First-principles data

Within PET-OMat-S (machine-learned potential), TaZnBi (space group No. 139) (remark: without LO-TO splitting) is found to have a highest phonon wavenumber at q = 0 (without LO–TO splitting) of 169 cm-1.

PbB2GeO6 (space group No. 148) was studied in PBEsol (remark: without LO-TO splitting), where its highest phonon wavenumber at q = 0 (without LO–TO splitting) equals 1219 cm-1.

Within r²SCAN+D3(BJ), Hf2SnSSe5 (space group No. 156) (remark: without LO-TO splitting) is found to have a highest phonon wavenumber at q = 0 (without LO–TO splitting) of 301 cm-1.

Within PBEsol, InGa3PSb3 (space group No. 25) (on the lattice of InAl3PSb3) (remark: without LO-TO splitting) is found to have a highest phonon wavenumber at q = 0 (without LO–TO splitting) of 296 cm-1.

Within r2SCAN, CsNaSn2Sb2 (space group No. 164) (remark: without LO-TO splitting) is found to have a highest phonon wavenumber at q = 0 (without LO–TO splitting) of 137 cm-1.

Within PBEsol, V2CGa (space group No. 166) (remark: without LO-TO splitting) is found to have a highest phonon wavenumber at q = 0 (without LO–TO splitting) of 732 cm-1.

Ge3P4 (space group No. 215) was studied in r2SCAN (remark: without LO-TO splitting), where its highest phonon wavenumber at q = 0 (without LO–TO splitting) equals 373 cm-1.

Within r²SCAN+D3(BJ), AlYO3 (space group P21/m) (remark: without LO-TO splitting) is found to have a highest phonon wavenumber at q = 0 (without LO–TO splitting) of 750 cm-1.

Within PBEsol, Sr2CaBN3 (space group P4/mmm) (remark: without LO-TO splitting) is found to have a highest phonon wavenumber at q = 0 (without LO–TO splitting) of 1682 cm-1.

Sn3Pb3Si2 (space group No. 156) (+1% biaxial strain in the (0001) plane) was studied in PET-OMat-S (machine-learned potential) (remark: without LO-TO splitting), where its highest phonon wavenumber at q = 0 (without LO–TO splitting) equals 386 cm-1.

Within PBEsol, GaAl2BP4 (space group No. 160) (+2.4% biaxial strain in the (0001) plane, other dimensions held) (remark: without LO-TO splitting) is found to have a highest phonon wavenumber at q = 0 (without LO–TO splitting) of 706 cm-1.

Within r2SCAN, NiTa2O6 (nickel tantalate) (space group No. 12) (remark: without LO-TO splitting) is found to have a highest phonon wavenumber at q = 0 (without LO–TO splitting) of 858 cm-1.

Within r2SCAN, Al2In2PAsSb2 (space group No. 8) (remark: without LO-TO splitting) is found to have a highest phonon wavenumber at q = 0 (without LO–TO splitting) of 352 cm-1.

AuGeBi (space group P3m1) was studied in r2SCAN (remark: without LO-TO splitting), where its highest phonon wavenumber at q = 0 (without LO–TO splitting) equals 149 cm-1.

Within PBEsol, ordered LiBr0.2I0.8 (space group No. 139) (remark: without LO-TO splitting) is found to have a highest phonon wavenumber at q = 0 (without LO–TO splitting) of 320 cm-1.

Within rVV10, Hf2TaS3Te3 (space group No. 156) (remark: without LO-TO splitting) is found to have a highest phonon wavenumber at q = 0 (without LO–TO splitting) of 303 cm-1.